First-principles data

formula, symmetry, system, functional, remark, surface formation energy [J m-2]
(01-12)-oriented In1 Pd3 Sr2 surface, R-3m, -, r2SCAN, -, 0.82
TiW2, Fmmm, (111) surface, r2SCAN, -, 3.15
(11-1)-oriented Be1 Ge1 P1 Sb1 surface, Cc, -, r2SCAN, -, 0.85
(11-21)-oriented Ca1 Mg1 Tl1 surface, P-62m, -, r2SCAN, -, 0.72
CaTm2Te4, P2/m, (001) surface, r2SCAN, -, 0.43
(11-20)-oriented Bi3 Ca9 N2 surface, P-3m1, -, r2SCAN, -, 0.71
(110)-oriented Ag1 Cu1 Ga1 In1 Te4 surface, I-4, -, r2SCAN, -, 0.32
NiIr3Si2, P-4m2, "(211) surface, no spin", r2SCAN, -, 2.33
(010)-oriented Ag5 Pd1 surface, Cmmm, -, r2SCAN, -, 1.01
(10-10)-oriented Hf1 Zr7 surface, P-6m2, -, r2SCAN, -, 1.82
(230)-oriented Ag1 As1 Cu2 S4 surface, Pmn21, -, r2SCAN, -, 0.29
(112)-oriented N5 Th1 Y4 surface, I4/mmm, -, r2SCAN, -, 1.30
(110)-oriented Ir1 Mg1 Sb1 surface, F-43m, -, r2SCAN, -, 1.04
K4CdP2, R-3m, (10-14) surface, r2SCAN, -, 0.28
(110)-oriented Be2 Mg1 Se3 surface, Cmc21, -, r2SCAN, -, 0.45
(10-12)-oriented C3 Ta2 Ti1 surface, P-3m1, -, r2SCAN, -, 1.77
(012)-oriented Ba1 Cu1 La1 Te3 surface, Pnma, -, r2SCAN, perhaps lowered by a distortion, 0.43
(101)-oriented Hg1 Mg2 surface, Pnma, -, r2SCAN+rVV10, -, 0.89
(10-13)-oriented Mg1 S3 Y2 surface, P-3m1, -, r2SCAN, -, 0.76
Ti6ON2, Pnnm, (012) surface, r2SCAN, -, 2.68
(041)-oriented Hf2 N1 Zn1 surface, Cmcm, -, r2SCAN, -, 2.06
(121)-oriented Nb4 Si5 V2 surface, Ibam, -, r2SCAN, -, 2.38
SmAgAs2, Pnma, (411) surface, r2SCAN, -, 0.89
(111)-oriented B6 Ba1 surface, Pm-3m, -, r2SCAN, -, 1.95